First-principles data

When orthorhombic Mn2O5Sr2 (Pbam) is calculated with PBEsol, on the structure from r2SCAN, of the electrons alone, at long wavelengths, the n_PBEsol is 2.947 and the optical birefringence from the PBEsol functional is 0.102.
When cubic CdSe4Zn3 (P-43m) is calculated with PBEsol, on the structure from HSEsol, of the electrons alone, at long wavelengths, the n_PBEsol is 2.758 and the optical birefringence from the PBEsol functional is 0.000.